Computed values

tetragonal BaMoO₄(001)/tetragonal AlInAs₂(001) [zincblende (100)] by r2SCAN+rVV10 => work per unit area to separate the interface into two free surfaces 0.757 J/m², shortest distance across the interface 2.39 Å, interface dipole Δ -1.05 eV
hexagonal Mg(0001)/cubic CdTe(110) by r2SCAN+rVV10 (remark: this method failed a lab check: work of separation) => work per unit area to separate the interface into two free surfaces 0.544 J/m²
Pc Ag2ZnSiS4(010) on Pm-3m BaSnO3(100) by r2SCAN+rVV10 => work per unit area to separate the interface into two free surfaces 0.898 J/m², shortest distance across the interface 1.97 Å, interface dipole Δ 1.13 eV
tetragonal AgLaOS(001)/tetragonal Cu₂S(101), lattice match 2 by r2SCAN+rVV10 => work per unit area to separate the interface into two free surfaces 1.47 J/m², shortest distance across the interface 2.25 Å, interface dipole Δ -1.19 eV
orthorhombic NiGe(001)/orthorhombic CoAsS(010) by r2SCAN+rVV10 (remark: this method failed a lab check: work of separation) => work per unit area to separate the interface into two free surfaces 1.46 J/m²
tetragonal LaCuOSe(102)/cubic InP(110) by r2SCAN+rVV10 => work per unit area to separate the interface into two free surfaces 0.807 J/m², shortest distance across the interface 2.22 Å, interface dipole Δ -0.933 eV
bcc Ta(110)/tetragonal CrO₂(100) by r2SCAN+rVV10 => work per unit area to separate the interface into two free surfaces 4.60 J/m², shortest distance across the interface 2.04 Å, work function difference (Ta minus CrO₂) -1.42 eV
hexagonal InGaO₃(112̄0)/tetragonal ZnSnP₂(101) by r2SCAN+rVV10 => work per unit area to separate the interface into two free surfaces 1.37 J/m², shortest distance across the interface 1.62 Å, interface dipole Δ -0.468 eV
fcc Cu(111)/cubic BaF₂(111) by r2SCAN+rVV10 (remark: this method failed a lab check: work of separation) => work per unit area to separate the interface into two free surfaces 0.544 J/m²
Al(001) in contact with SrF₂(110) by r2SCAN+rVV10 (remark: this method failed a lab check: a work of adhesion's change between two substrates) => reversible work per unit area to separate the interface into two free surfaces 0.490 J/m², work of adhesion (lesser of the work of separation and twice the metal surface energy) 0.491 J/m², contact angle 126 deg
bcc V(110)/fcc Cu(110), lattice match 3 by r2SCAN+rVV10 => work per unit area to separate the interface into two free surfaces 4.01 J/m², shortest distance across the interface 2.39 Å, work function difference (V minus Cu) 0.538 eV
cubic MgPd(100)/cubic V₃Sb(100) by r2SCAN+rVV10 => work per unit area to separate the interface into two free surfaces 3.37 J/m², shortest distance across the interface 2.40 Å, work function difference (MgPd minus V₃Sb) 1.10 eV
tetragonal Bi₂O₂Se(112)/hexagonal MoSe₂(0001) by r2SCAN+rVV10 => work per unit area to separate the interface into two free surfaces 0.381 J/m², shortest distance across the interface 3.35 Å, interface dipole Δ -0.0720 eV
monoclinic PbTi₃O₇(100)/tetragonal Ga₂AsP(100) [zincblende (110)] by r2SCAN+rVV10 => work per unit area to separate the interface into two free surfaces 1.02 J/m², shortest distance across the interface 1.84 Å, interface dipole Δ -0.964 eV
Ag(001) in contact with AlF₃(011̄2) by r2SCAN+rVV10 (remark: this method failed a lab check: a work of adhesion's change between two substrates) => reversible work per unit area to separate the interface into two free surfaces 0.360 J/m², work of adhesion (lesser of the work of separation and twice the metal surface energy) 0.364 J/m², contact angle 136 deg
CrB-type TaB(111)/defect chalcopyrite ZnAl₂Se₄(100) by r2SCAN+rVV10 (remark: this method failed a lab check: work of separation) => work per unit area to separate the interface into two free surfaces 1.20 J/m²
fcc Au(111)/cubic PoO₂(111) by r2SCAN+rVV10 (remark: this method failed a lab check: work of separation) => work per unit area to separate the interface into two free surfaces 0.689 J/m²
P-3m1 CaO2H2(0001) on P63/mmc GaS(0001) by r2SCAN+rVV10 => work per unit area to separate the interface into two free surfaces 0.245 J/m², shortest distance across the interface 2.88 Å, interface dipole Δ -0.213 eV
I41/amd YSi2(101) on I41/a HfGeO4(103) by r2SCAN+rVV10 (remark: this method failed a lab check: work of separation) => work per unit area to separate the interface into two free surfaces 2.57 J/m²
R-3m SnSb2Te4(0001) on P63mc AlN(11-20) by r2SCAN+rVV10 => work per unit area to separate the interface into two free surfaces 0.478 J/m², shortest distance across the interface 2.86 Å, interface dipole Δ -0.471 eV
P63/mmc Mg(0001) on R-3m Bi2Te2Se(0001) by r2SCAN+rVV10 (remark: this method failed a lab check: work of separation) => work per unit area to separate the interface into two free surfaces 0.467 J/m²
tetragonal AlInP₂(001) [zincblende (100)]/cubic GaAs(100), lattice match 2 by r2SCAN+rVV10 => work per unit area to separate the interface into two free surfaces 2.37 J/m², shortest distance across the interface 2.37 Å, interface dipole Δ -0.331 eV
R-3m Bi2GeTe4(0001) on F-43m ZnS(110) by r2SCAN+rVV10 => work per unit area to separate the interface into two free surfaces 0.265 J/m², shortest distance across the interface 3.28 Å, interface dipole Δ -0.327 eV
MAX-phase V₂GaC(101̄0)/bcc Cr(110) by r2SCAN+rVV10 => work per unit area to separate the interface into two free surfaces 3.07 J/m², shortest distance across the interface 2.11 Å, work function difference (V₂GaC minus Cr) -0.402 eV